Computed values

Ba-doped rock-salt SrO (8 Ba replacing Sr in 16 formula units), one SQS realization, zero-stress geometry, s.g. P1, a ≤ b ≤ c in pseudocubic notation by PBEsol on r2SCAN+rVV10 geometries (remark: not checked against measurements) -> mean Born effective charge Z*$_{aa}$ of Ba 2.74 e, ⟨Z*$_{bb}$⟩ of Ba 2.76 e, mean cc component of the Born effective charge tensor of Ba 2.76 e, mean Born effective charge Z*$_{aa}$ of Sr 2.47 e, ⟨Z*$_{bb}$⟩ of Sr 2.46 e, mean cc component of the Born effective charge tensor of Sr 2.46 e